Calculations on the reaction Ru(C2H5)Cp(CO)2* → RuCp(CO)2* + C2H5* on Ru(10-15) precovered with 4.1 C2H5 per nm² (1.69 nm² cell) with r2SCAN+rVV10//rev-vdW-DF2 (remark: the same calculation in rev-vdW-DF2 missed its lab check on clean surfaces' barriers; it binds differently on the clean surface) yield an ETS(covered) − ETS(clean), both relative to the gas phase of 1.12 eV.